Calculated properties

| Crystal | Case | Method | Remark | Result |
|---|---|---|---|---|
| reaction MoO2(acac)2* → MoO2(CH3C(O)CHC(CH2)O)(acac)* + H* on Mo(321) precovered with 5.4 CH3 per nm² | 1.67 nm² cell, acac: acetylacetonate | optB88-vdW//rev-vdW-DF2 | the same calculation in rev-vdW-DF2 missed its lab check on clean surfaces' barriers; the layer rearranges into a higher form than its reference, and a lower one may exist; a stray imaginary mode, so a lower structure may lie near; the search may have missed a lower arrangement of the layer | activation barrier from the adsorbed reactant 0.70 eV |
| reaction Ru(EtCp)(dmpd)* → Ru(CH3C(CH)CHC(CH2)CH3)(EtCp)* + H* on Ru(0001) precovered with 7.5 CO per nm² | 1.59 nm² cell, dmpd: 2,4-dimethylpentadienyl | rev-vdW-DF2 | this method missed its lab check on clean surfaces' barriers | activation barrier from the adsorbed reactant 0.50 eV; energy of the transition state less that on the clean surface, both relative to the gas -0.27 eV |
| elementary step *N(CH<sub>3</sub>)<sub>2</sub> → *CH<sub>3</sub>NCH<sub>2</sub> + *H on tetragonal-phase MoSi<sub>2</sub>(110) with mixed Mo/Si termination | - | r2SCAN+rVV10//rev-vdW-DF2 | the same calculation in rev-vdW-DF2 missed its lab check | activation barrier from the adsorbed reactant 0.98 eV |
| reaction Ni(tmeda)* → Ni* + tmeda* on Si-terminated NiSi2(111) precovered with 5.2 Cl per nm² | 1.15 nm² cell, tmeda: tetramethylethylenediamine | optB88-vdW//rev-vdW-DF2 | the same calculation in rev-vdW-DF2 missed its lab check on clean surfaces' barriers | activation barrier from the adsorbed reactant 0.82 eV; reverse activation barrier from the separately adsorbed products 0.69 eV; energy of the transition state less that on the clean surface, both relative to the gas 0.11 eV |
| *HCHO → *HCO + *H on CH<sub>2</sub>CHCH<sub>2</sub>*-precovered Ir(111), 2.9 CH<sub>2</sub>CHCH<sub>2</sub>* nm⁻² | 1.03 nm² of surface per periodic cell | rev-vdW-DF2 | this method missed its lab check on clean surfaces' barriers; the saddle is mainly another motion than the bond's breaking | activation barrier from the adsorbed reactant 0.11 eV; reverse activation barrier from the separately adsorbed products 0.74 eV |
| the reaction AlH(CH3)2* → Al(CH3)2* + H* on Al-terminated RuAl(100) precovered with 1.9 dmbd per nm² | 1.61 nm² cell, dmbd: 2,3-dimethylbutadiene | r2SCAN+rVV10//rev-vdW-DF2 | the same calculation in rev-vdW-DF2 missed its lab check on clean surfaces' barriers | activation barrier from the adsorbed reactant 1.33 eV; energy of the transition state relative to the gas-phase reactant -0.69 eV |
| reaction AlH3(N(CH3)3)* → AlH3* + N(CH3)3* on Al-terminated θ-CuAl2(001) precovered with 21.9 Cu per nm² | 1.46 nm² of surface per periodic cell | optB88-vdW//rev-vdW-DF2 | the same calculation in rev-vdW-DF2 missed its lab check on clean surfaces' barriers; the surface itself rearranges; the layer rearranges into a lower form than its reference; an adsorbed state may be short-lived; it may split as it lands; the layer has a lower arrangement that the search missed; counts from the reactant's rearranged layer; the layer is metastable | activation barrier from the adsorbed reactant 0.72 eV |
| reaction [CH3][N]1[SiH]2[N]([CH3])[C]12[CH3]* → [CH3][N]1[Si]2[N]([CH3])[C]12[CH3]* + H* on Ni/Si-terminated NiSi(010) (axes b < a < c) | - | rev-vdW-DF2 | this method missed its lab check; a pose with a barely broken bond is lower; it probably has a faster way to split | activation barrier from the adsorbed reactant 0.60 eV |
| RhCl(CO)<sub>2</sub>(ads) → Rh(CO)<sub>2</sub>(ads) + Cl(ads) on Rh(211) at a H precoverage of 11.2 nm⁻² | 1.07 nm² of surface per periodic cell | r2SCAN+rVV10//rev-vdW-DF2 | the same calculation in rev-vdW-DF2 missed its lab check on clean surfaces' barriers; the barrier may be too high, as the path starts above the reactants' lowest state; the slab's lower magnetic state isn't used | activation barrier from the adsorbed reactant 0.43 eV |
| surface reaction Zn(C<sub>2</sub>H<sub>5</sub>)<sub>2</sub>_ads → Zn(C<sub>2</sub>H<sub>5</sub>)_ads + C<sub>2</sub>H<sub>5</sub>_ads over W(110) | - | optB88-vdW//rev-vdW-DF2 | the same calculation in rev-vdW-DF2 missed its lab check; it probably has a faster way to split | activation barrier from the adsorbed reactant 0.00 eV; energy of the transition state relative to the gas-phase reactant -1.80 eV |
| the reaction TiBr4* → TiBr3* + Br* on Si-terminated C54-TiSi2(111) precovered with 8.8 CH3 per nm² | 1.36 nm² cell | RPBE//rev-vdW-DF2 | the surface itself rearranges; the layer rearranges into a higher form than its reference, and a lower one may exist; may include a further rebuilding of the surface; the reactant is unbound in this method, so this means little | activation barrier from the adsorbed reactant 2.38 eV |
| the reaction CHCC* → CHC* + C* on Al-terminated NiAl(100) | - | r2SCAN+rVV10//rev-vdW-DF2 | the same calculation in rev-vdW-DF2 missed its lab check; a much lower path may exist | activation barrier from the adsorbed reactant 2.17 eV |
| reaction Cu(P(CH3)3)(acac)* → Cu(CH3C(O)CHC(CH2)O)(P(CH3)3)* + H* on Al/Cu-terminated η2-CuAl(001) (axes b < c < a) | acac: acetylacetonate | rev-vdW-DF2 | this method missed its lab check | activation barrier from the adsorbed reactant 0.63 eV; energy of the transition state relative to the gas-phase reactant -2.64 eV |
| surface step Co(CH<sub>2</sub>CHCH<sub>2</sub>)(CO)<sub>3</sub>(ads) → Co(CO)<sub>3</sub>(ads) + CH<sub>2</sub>CHCH<sub>2</sub>(ads) on Co/Si-terminated CoSi(100) with a preadsorbed I coverage of 5.1 nm⁻² | 1.56 nm² of surface per periodic cell | rev-vdW-DF2 | this method missed its lab check on clean surfaces' barriers | activation barrier from the adsorbed reactant 0.68 eV |
| fragmentation of surface-bound CoH(PF<sub>3</sub>)<sub>4</sub> into CoH(PF<sub>3</sub>)<sub>3</sub> and PF<sub>3</sub> adsorbates on Si-terminated CoSi<sub>2</sub>(111) after preadsorption of 8.1 × 10¹⁴ H atoms/cm² | 1.49 nm² of surface per periodic cell | optB88-vdW//rev-vdW-DF2 | the same calculation in rev-vdW-DF2 missed its lab check on clean surfaces' barriers; the layer has a lower arrangement that the search missed; only an estimate, as no saddle converged | activation barrier from the adsorbed reactant 1.61 eV; energy of the transition state relative to the gas-phase reactant 0.58 eV; energy of the transition state less that on the clean surface, both relative to the gas -0.22 eV |
| reaction Hf(CH3O)(MeCp)* → Hf(MeCp)* + CH3O* on Hf/N-terminated HfN(100) | - | optB88-vdW//rev-vdW-DF2 | the same calculation in rev-vdW-DF2 missed its lab check | activation barrier from the adsorbed reactant 1.65 eV |